[LDA (VWN)] BaMgTe2 (space group P4/mmm) (remark: doubtful: it includes the strain energy of another functional's geometry): BaTe–MgTe mixing energy (Fm-3m endmembers as reference) = 236.9 meV atom⁻¹